DFT results

| crystal | system | theory | ⟨q_Bader⟩ before modification, surface Si sites taking up 1 added H [e] | Q_Bader (mean, after modification) of surface Si bonded to 1 added H [e] | mean Si–Si back-bond length before modification, for back bonds that stay intact, surface Si bonded to 1 of the added H [angstrom] | mean Si–Si back-bond length after modification, intact back bonds of surface Si bonded to 1 added H [angstrom] |
|---|---|---|---|---|---|---|
| clean (2×2) adatom-reconstructed Si(111) surface, with rest atoms, after uptake of 1.3 H atoms/nm² | 1.53 nm² supercell | r²SCAN+rVV10 | 0.35 | 0.77 | 2.354 | 2.335 |